Calculated properties

With DFT (PBEsol), we obtain for Sr3NiN2O in No. 123 ((001) in-plane biaxial strain of +0.75%) a magnetization M of 0.0 μ_B/atom.
Calculations on KAgCrO4 in I-4 with hybrid DFT (HSE06) yield a calculated lowest direct bandgap of 3.474 eV.
Calculations on Zr3Ru2Si4 in No. 12 with PET-OMat-S (machine-learned potential) yield a cell volume per atom of 17 Å³ per atom.
With AM05, we obtain for Ni2CoSn in No. 216 a magnetization M of 0.0 μ_B/atom.
With HISS, we obtain for CSe2 (carbon diselenide) in No. 64 (at a pressure of 4 GPa) a CBM effective mass of 0.59 m_0.
Calculations on Pd5Ni4 in I4/mmm with DFT (r2SCAN) yield a density of electronic states g(E) within roughly 0.2 eV on either side of the Fermi level of 1.186 states/eV per atom, a spin polarization near the Fermi level of -78.73 % and a largest on-site spin moment of 0.952 Bohr magnetons.
Calculations on Sc5Ag4In in No. 123 (biaxially strained by +2.25% in the (001) plane, cell otherwise fixed) with WC yield a density of electronic states g(E) within roughly 0.2 eV on either side of the Fermi level of 0.911 states/eV per atom.
Calculations on ordered RuOBr0.5Cl1.5 in No. 5 with r2SCAN+rVV10 yield an avg. NN distance at the Ru site (2 neighbors) of 1.827 Å.
Calculations on Li3NbS2Se2 in No. 9 (Cc site ordering, fraction of unlike pairs = 67%) with PBE0 (remark: doubtful: it includes the strain energy of another functional's geometry) yield a configurational energy (Cmm2 ordering taken as zero) of 0.967 meV per atom.
Calculations on VSe in Cmcm with PBEsol+SOC yield a largest on-site spin moment of 2.077 Bohr magnetons and a largest single-atom μ_orb (magnitude) of 0.007 Bohr magnetons.
Calculations on ordered BeAl0.5Ga0.5SiP3 in No. 1 with hybrid DFT (HSE06) yield a cell volume per atom of 18 Å³ per atom.
With LDA+U, we obtain for BaHfTa2O8 in No. 164 a cell volume per atom of 17 Å³ per atom.
Calculations on NiIrGe2 in No. 14 with DFT (r2SCAN) yield a density of electronic states g(E) within roughly 0.4 eV on either side of the Fermi level of 0.305 states/eV per atom.
Calculations on ordered Cu2Al0.5In0.5S3 in No. 8 (ε_[001] = -2%, uniaxial) with DFT (PBEsol) yield a cell volume per atom of 18 Å³ per atom.
With WC, we obtain for BaLi2SiS3Se in No. 1 a calculated band gap of 2.4 eV.
With DFT (PBEsol), we obtain for AgCuPS4 in No. 82 ((001) in-plane biaxial strain of -0.75%) a density of electronic states g(E) within roughly 0.2 eV on either side of the Fermi level of 0.698 states/eV per atom, a strain-induced change in total energy of 0.395 meV per atom and a mean in-plane stress (negative in compression) of -0.252 GPa.